We ran r2SCAN on YAg8 (space group I4/mmm) (slab: large) and found that its r²SCAN relative adsorption energy ΔΔE_ads(H2O − NH3) is 0.153 eV.